Calculated properties

According to HSE06 on r²SCAN geometries, an O atom (bonded to 3 Ga; 3.47 Å from the defect) at interstitial H (charge -1; as a hydroxyl; nearest metals Ga at 2.4 Å, Ga at 2.7 Å, In at 2.7 Å, Ga at 2.8 Å and In at 3.2 Å) in a-In-Ga-O (cation ratio In:Ga = 1:5) (remark: such values missed their lab check; a learned potential made the glass; it may ionize in a larger cell; metals trap two of the electrons, and in HSE06 such forms are almost never as stable as charge +1) has an electric quadrupole coupling constant C_Q of the O-17 nucleus of 6.58 MHz.

According to ωB97X-D3(BJ), the gas-phase proton-transfer reaction PtCl2(CO)2 + CH3SH → Pt(CH3S)Cl(CO)2 + HCl has an entropy of reaction at 298 K and 1 bar of -23.4 J/(mol K) and a vibrational zero-point term in ΔrH of -3.3 kJ mol⁻¹.

At the RPBE ΔSCF on r²SCAN+rVV10 geometries level, a surface Ni atom (bonded to 9 Ni, and to O of the adsorbate; level with the adsorbate-free surface's top heavy atom; one of 3 alike) beside reacted MoO2Cl2 (split into ClMoO2 (on Ni) and Cl (on Ni)) on Ni(111) (clean surface) (1.20 nm⁻² coverage) (remark: its lab check passed, but had no case like this; other products may be lower; about the mean of a spin-split line) shows a XPS chemical shift of Ni 2p3/2 from the substrate component of -0.17 eV.

At the PBEsol on HSE06 geometries level, Al on Si's site next to Y on Zr's site in ZrSiO4 [I41/amd] (charge -1, spin 1/2, about Cs symmetry, nucleus: Y with 8 O at 2.18 to 2.41 Å, part of the defect, 2.3 Å from the atom with the most spin) shows an atomic spin population (Voronoi partitioning) of -0.004 electrons.